Computed values

With hybrid DFT (HSE06), we obtain for Ga on Si's site next to Mg on Si's site in 4H-SiC (P63mc) (4H polytype, charge -1, spin 1, on the hexagonal site of Si and the quasi-cubic site of Si, about C1 symmetry, nucleus: Mg with 4 C at 2.06 to 2.16 Å, part of the defect, 2.11 Å from the atom with the most spin) (remark: the ground state is unsure; the isotropic part lacks core polarization) an isotropic ²⁵Mg hyperfine coupling a of 5.24 MHz and an axial ²⁵Mg hyperfine coupling b (A∥ = a + 2b) of 1.83 MHz.

With DFT (LDA), we obtain for rutile TiO₂ with 1 Al_Ti and 1 H_i per 8-f.u. cell (lowest arrangement found, (110) film at -2% biaxial strain, space group P1, the ideal rutile cell's axes a ≤ b) (remark: the same calculation in r2SCAN+rVV10 missed its lab check; the cell is polar, so this may be a frozen ferroelectric's response; r2SCAN+rVV10 missed a lab check of how strain shifts anatase's soft mode; undoped rutile TiO2 comes out much too soft) a soft-mode share of the ionic permittivity along c of 0.49.